DFT results

SrReO4 (space group I41/a) was studied in DFT-r2SCAN, where its modulus of rigidity equals 34 GPa and its Young modulus equals 88 GPa.
Within r²SCAN+U, trigonal Ni₂₃OsO₂₄ (space group #164) is found to have a modulus of rigidity of 96 GPa and a Young modulus of 251 GPa.
Within r²SCAN+rVV10, GaHfSe3 (space group P63/mmc) is found to have a modulus of rigidity of 23 GPa and a Young modulus of 57 GPa.
Within DFT-r2SCAN, orthorhombic InAl₃P₄ (space group #31) is found to have a modulus of rigidity of 46 GPa and a Young modulus of 116 GPa.
rhombohedral Zr₄CuAl₇ (space group #166) was studied in DFT-r2SCAN, where its modulus of rigidity equals 103 GPa and its Young modulus equals 242 GPa.
tetragonal Rb₂MgCl₄ (space group #139) was studied in r²SCAN+rVV10, where its modulus of rigidity equals 12 GPa and its Young modulus equals 30 GPa.
Zr5Ni2 (space group P63/mmc) was studied in DFT-r2SCAN, where its modulus of rigidity equals 25 GPa and its Young modulus equals 71 GPa.
Within r²SCAN+rVV10, orthorhombic RuOs₂Te₆ (space group #61) is found to have a modulus of rigidity of 96 GPa and a Young modulus of 234 GPa.
Within r²SCAN+rVV10, monoclinic K₂Sn₂O₃ (space group #12) is found to have a modulus of rigidity of 21 GPa and a Young modulus of 52 GPa.
rhombohedral Ga₂Al₂Ge₃SiSe₄ (space group #160) was studied in r²SCAN+rVV10, where its modulus of rigidity equals 24 GPa and its Young modulus equals 59 GPa.
Ba2NiF6 (space group P-3m1) was studied in r²SCAN+U+rVV10, where its modulus of rigidity equals 41 GPa and its Young modulus equals 106 GPa.
ThCr2Si2-type LaCo₂Si₂ (space group #139) was studied in DFT-r2SCAN, where its modulus of rigidity equals 75 GPa and its Young modulus equals 184 GPa.
Within DFT-r2SCAN, TiGeTe (space group P4/nmm) is found to have a modulus of rigidity of 32 GPa and a Young modulus of 75 GPa.
Within DFT-PBEsol, tetragonal La₉ThAl₂N₅ (space group #123) is found to have a modulus of rigidity of 47 GPa and a Young modulus of 120 GPa.
Within r²SCAN+rVV10, AcO (space group P-3m1) is found to have a modulus of rigidity of 23 GPa and a Young modulus of 59 GPa.
Within r²SCAN+rVV10, triclinic Na₂ZrSn₂O₇ (space group #2) is found to have a modulus of rigidity of 35 GPa and a Young modulus of 91 GPa.
Within r²SCAN+rVV10, trigonal Ir₂In₃ (space group #164) is found to have a modulus of rigidity of 56 GPa and a Young modulus of 149 GPa.
Within DFT-r2SCAN, monoclinic Zr₂Ti₂N₃ (space group #12) is found to have a modulus of rigidity of 128 GPa and a Young modulus of 321 GPa.
Within DFT-r2SCAN, Ta2BN (space group Cmcm) is found to have a modulus of rigidity of 197 GPa and a Young modulus of 492 GPa.
Within DFT-r2SCAN, Rh2Ge3Te3 (space group R-3) is found to have a modulus of rigidity of 62 GPa and a Young modulus of 153 GPa.
Within DFT-r2SCAN, pyrochlore indium germanate is found to have a modulus of rigidity of 98 GPa and a Young modulus of 257 GPa.
cubic Co₂₁Ge₂C₆ (space group #225) was studied in DFT-PBEsol, where its modulus of rigidity equals 116 GPa and its Young modulus equals 308 GPa.
Within r²SCAN+rVV10, trigonal bismuth monosulfide (space group #164) is found to have a modulus of rigidity of 18 GPa and a Young modulus of 46 GPa.
orthorhombic Sc₂RuPd (space group #51) was studied in DFT-r2SCAN, where its modulus of rigidity equals 59 GPa and its Young modulus equals 155 GPa.
bulk Janus 2H-molybdenum sulfide selenide was studied in r²SCAN+rVV10, where its modulus of rigidity equals 38 GPa and its Young modulus equals 92 GPa.
ScZr7C8 (space group Fm-3m) was studied in DFT-r2SCAN, where its modulus of rigidity equals 158 GPa and its Young modulus equals 383 GPa.
Within DFT-r2SCAN, NaSrCaNF2 (space group P3m1) is found to have a modulus of rigidity of 36 GPa and a Young modulus of 90 GPa.
hexagonal Hf₄Ge₂N₃ (space group #194) was studied in DFT-r2SCAN, where its modulus of rigidity equals 95 GPa and its Young modulus equals 242 GPa.
monoclinic Sc₆Mg₆ReAu₁₁Sn₁₂ (space group #6) was studied in DFT-r2SCAN, where its modulus of rigidity equals 35 GPa and its Young modulus equals 94 GPa.
triclinic Cs₁₆Li₁₆Co₇O₂₈(SO₄) (space group #1) was studied in r²SCAN+U, where its modulus of rigidity equals 18 GPa and its Young modulus equals 46 GPa.
tetragonal Pt₃Pb₃Bi₄ (space group #83) was studied in DFT-r2SCAN, where its modulus of rigidity equals 16 GPa and its Young modulus equals 44 GPa.
Within DFT-r2SCAN, cubic PtCuBe₄ (space group #216) is found to have a modulus of rigidity of 116 GPa and a Young modulus of 286 GPa.